DFT results

At the DFT (r2SCAN) level, a Zn atom (bonded to 4 O; to 5 O without the defect; 2.42 Å from the defect) at interstitial H (charge -1; as H on metal; nearest metals Zn at 1.6 Å, Zn at 2.2 Å, Zn at 2.4 Å, Zn at 2.8 Å and Ga at 2.8 Å) in Ga-Zn-O in the amorphous phase (Ga:Zn at. ratio 1:1) (remark: such values missed their lab check; a learned potential made the glass; usually not the lowest form at this charge; includes a lasting rearrangement of the glass) shows a nuclear quadrupole coupling constant C_Q of ⁶⁷Zn of 36.0 MHz and a quadrupole asymmetry parameter η of 0.30.
According to DFT (r2SCAN), a Zn atom (bonded to 4 O at 1.95 to 2.07 Å) in amorphous Ga-Zn oxide (Ga:Zn = 1:5) (defect-free, quenched sample 6) (remark: such values missed their lab check; a learned potential made the glass) has a nuclear quadrupole coupling constant C_Q of ⁶⁷Zn of 16.6 MHz and a quadrupole asymmetry parameter η of 0.63.
According to HSE06 on r²SCAN geometries, a Zn atom (bonded to 4 O; 3.81 Å from the defect) at an O vacancy holding one H (charge +1; as H on metal; the missing O was bonded to 1 Ga and 3 Zn; nearest metals Ga at 1.8 Å, Zn at 2.3 Å, Zn at 2.4 Å, Zn at 2.5 Å and Zn at 3.6 Å) in amorphous Ga-Zn oxide (Ga:Zn = 1:2) (remark: such values missed their lab check; a learned potential made the glass) has a nuclear quadrupole coupling constant C_Q of ⁶⁷Zn of 16.4 MHz.
At the DFT (r2SCAN) level, a Zn atom (bonded to 4 O at 1.89 to 1.95 Å) in a-InGaZnO (In:Ga:Zn = 3:2:1) (quenched sample no. 8, free of defects) (remark: such values missed their lab check; a learned potential made the glass) shows a nuclear quadrupole coupling constant C_Q of ⁶⁷Zn of 16.4 MHz and a quadrupole asymmetry parameter η of 0.82.
At the HSE06 on r²SCAN geometries level, a Zn atom (bonded to 5 O at 1.91 to 2.36 Å) in In-Zn-O in the amorphous phase (In:Zn at. ratio 2:1) (quenched sample no. 8, free of defects) (remark: such values missed their lab check; a learned potential made the glass) shows a nuclear quadrupole coupling constant C_Q of ⁶⁷Zn of -23.7 MHz.
At the LAK on r²SCAN geometries level, a Zn atom (with a share of the trapped electrons; neighbours O at 1.96, 1.99 and 2.00 Å; nearest metal Zn at 2.72 Å; 3.24 Å from the defect) at an O vacancy holding one H (charge -1; as H on metal; the missing O was bonded to 2 In and 2 Zn; nearest metals Zn at 1.9 Å, In at 2.1 Å, In at 2.3 Å, Zn at 2.7 Å and Zn at 3.2 Å) in In-Zn-O in the amorphous phase (In:Zn at. ratio 1:2) (remark: such values missed their lab check; a learned potential made the glass; it may ionize in a larger cell; metals trap two of the electrons, and in HSE06 such forms are almost never as stable as charge +1) shows a nuclear quadrupole coupling constant C_Q of ⁶⁷Zn of -7.0 MHz and a quadrupole asymmetry parameter η of 0.31.
At the DFT (r2SCAN) level, a Zn atom (bonded to 4 O; 2.79 Å from the defect) at interstitial H (charge +1; as a hydroxyl; nearest metals Zn at 2.3 Å, Zn at 2.4 Å, Zn at 2.5 Å, Zn at 2.8 Å and In at 3.3 Å) in In-Zn-O in the amorphous phase (In:Zn at. ratio 1:3) (remark: such values missed their lab check; a learned potential made the glass; includes a lasting rearrangement of the glass; the sign means little, as η is near 1) shows a nuclear quadrupole coupling constant C_Q of ⁶⁷Zn of 25.2 MHz and a quadrupole asymmetry parameter η of 0.95.
According to DFT (r2SCAN), a Zn atom (bonded to 3 O; to 4 O without the defect; 1.99 Å from the defect) at an O vacancy with one H 3.9 Å away (charge -1; as H on metal; the missing O was bonded to 2 In and 1 Zn; the metals nearest to the vacant site are Ga at 1.1 Å, Zn at 1.8 Å, Zn at 2.0 Å, In at 3.3 Å and Zn at 3.4 Å) in amorphous In-Ga-Zn oxide (In:Ga:Zn = 3:1:1) (remark: such values missed their lab check; a learned potential made the glass; it may ionize in a larger cell; metals trap two of the electrons, and in HSE06 such forms are almost never as stable as charge +1) has a nuclear quadrupole coupling constant C_Q of ⁶⁷Zn of 36.2 MHz and a quadrupole asymmetry parameter η of 0.77.
According to LAK on r²SCAN geometries, a Zn atom (bonded to 5 O; 2.40 Å from the defect) at an O vacancy (charge +2; the missing O was bonded to 2 In and 2 Zn; nearest metals Zn at 2.1 Å, In at 2.2 Å, In at 2.3 Å, Zn at 2.4 Å and Zn at 3.2 Å) in a-InGaZnO (In:Ga:Zn = 5:1:6) (remark: such values missed their lab check; a learned potential made the glass; the sign means little, as η is near 1) has a nuclear quadrupole coupling constant C_Q of ⁶⁷Zn of -19.3 MHz.
According to HSE06 on r²SCAN geometries, a Zn atom (bonded to 4 O; 3.71 Å from the defect) at interstitial H (charge -1; as H on metal; nearest metals Zn at 1.6 Å, In at 2.1 Å, In at 2.6 Å, In at 3.0 Å and In at 3.4 Å) in a-InGaZnO (In:Ga:Zn = 2:1:2) (remark: such values missed their lab check; a learned potential made the glass; usually not the lowest form at this charge) has a nuclear quadrupole coupling constant C_Q of ⁶⁷Zn of -19.8 MHz.
At the HSE06 on r²SCAN geometries level, a Zn atom (bonded to 4 O; 2.97 Å from the defect) at an O vacancy holding two H (charge 0; as two H on metals; the missing O was bonded to 2 In and 2 Zn; nearest metals In at 2.0 Å, Zn at 2.1 Å, Zn at 2.2 Å, In at 2.9 Å and Ga at 3.1 Å) in a-InGaZnO (In:Ga:Zn = 1:1:4) (remark: such values missed their lab check; a learned potential made the glass) shows a nuclear quadrupole coupling constant C_Q of ⁶⁷Zn of 19.5 MHz.
At the LAK on r²SCAN geometries level, a Zn atom (bonded to 3 O and 1 H; to 4 O without the defect; 1.64 Å from the defect) at interstitial H (charge -1; as H on metal; nearest metals Zn at 1.6 Å, Zn at 1.6 Å, In at 2.9 Å, In at 2.9 Å and In at 3.2 Å) in In-Zn-O in the amorphous phase (In:Zn at. ratio 1:1) (remark: such values missed their lab check; a learned potential made the glass; usually not the lowest form at this charge; includes a lasting rearrangement of the glass; the sign means little, as η is near 1) shows a nuclear quadrupole coupling constant C_Q of ⁶⁷Zn of 12.6 MHz.